Ge-doped antipolar orthorhombic Pbca ZrO₂ with 6.25% of the cation sites occupied by Ge (epitaxial constraint: polar phase (111), biaxial strain +3%, orientation of lowest energy for this phase, 1 SQS, Zr₃₀Ge₂O₆₄) was studied in r²SCAN+rVV10, where its mean atomic charge of Ge from Bader analysis equals 2.47 e, its mean atomic charge of Zr from Bader analysis equals 2.69 e and its mean atomic charge of O from Bader analysis equals -1.34 e.
Within r²SCAN+rVV10, tetragonal (P42/nmc) Hf0.5Zr0.5O2 with Ge on 6.25% of the cation sites (clamped to the polar phase's (111) plane at +1% biaxial strain, in its own lowest orientation, one quasi-random Hf15Zr15Ge2O64 cell) (remark: the tetragonal cell is distorted, and is tetragonal only on average) is found to have a mean atomic charge of Ge from Bader analysis of 2.49 e, a mean atomic charge of Hf from Bader analysis of 2.73 e, a mean atomic charge of Zr from Bader analysis of 2.70 e and a mean atomic charge of O from Bader analysis of -1.35 e.